DFT results

r2SCAN meta-GGA run on CsVN2 in C2/c finished: density = 3.86 g/cm3, decomposition energy (negative if stable) = 134 meV/atom, cohesive energy per atom = 4.56 eV atom⁻¹
r2SCAN meta-GGA run on HfWRe2N6 in C2221 finished: density = 12.02 g/cm3, cohesive energy per atom = 6.59 eV atom⁻¹
r²SCAN+rVV10 run on Zn3Sn2P4Te in I-4m2 finished: density = 4.87 g/cm3, decomposition energy (negative if stable) = 12 meV/atom, cohesive energy per atom = 3.17 eV atom⁻¹
r2SCAN meta-GGA run on AlPSe4 in I-4 finished: density = 3.86 g/cm3, decomposition energy (negative if stable) = 14 meV/atom, cohesive energy per atom = 3.33 eV atom⁻¹
r²SCAN+rVV10 run on SbClF6 in C2/m finished: density = 3.64 g/cm3, decomposition energy (negative if stable) = 90 meV/atom, cohesive energy per atom = 3.09 eV atom⁻¹
r2SCAN meta-GGA run on Co3SnGe2 in P6/mmm finished: density = 8.53 g/cm3, decomposition energy (negative if stable) = 7 meV/atom, cohesive energy per atom = 4.26 eV atom⁻¹, DOS at EF = 0.32 per eV per atom
r2SCAN meta-GGA run on Hf8C5 in R-3m finished: density = 12.48 g/cm3, decomposition energy (negative if stable) = 26 meV/atom, cohesive energy per atom = 7.71 eV atom⁻¹, DOS at EF = 0.30 per eV per atom
r²SCAN+U run on Na4GaVO4 in R-3m finished: density = 3.34 g/cm3, DOS at EF = 0.10 per eV per atom
r2SCAN meta-GGA run on KSr3Ta4O12 in P4/mmm finished: density = 7.78 g/cm3, decomposition energy (negative if stable) = 29 meV/atom, cohesive energy per atom = 6.72 eV atom⁻¹, DOS at EF = 0.20 per eV per atom
r2SCAN meta-GGA run on karrooite (MgTi2O5) in Cmcm finished: density = 3.67 g/cm3, decomposition energy (negative if stable) = -2 meV/atom, cohesive energy per atom = 6.43 eV atom⁻¹; vs experiment: density = 3.66 g/cm³ (theoretical full density)
r2SCAN meta-GGA run on Sc17CO6N10 in C2/m finished: density = 4.38 g/cm3, cohesive energy per atom = 6.69 eV atom⁻¹, DOS at EF = 0.174 per eV per atom
r²SCAN+rVV10 run on CaO2 in I4/mmm finished: density = 3.39 g/cm3, decomposition energy (negative if stable) = 76 meV/atom, cohesive energy per atom = 4.79 eV atom⁻¹; vs experiment: density = 3.23 g/cm³